Computed values

r²SCAN's bands fitted to HSE06's (with spin-orbit coupling) gives disilicon tritelluride in Cm (temperature: 600, bands: hse06, carriers: electrons, doping: 19) a band gap used in the calculation (HSE06 with spin-orbit coupling) of 2.37 eV.
DFT-r2SCAN gives the (111) facet of Co5In11 in P2/m a surface energy per unit area of 0.8 J m⁻².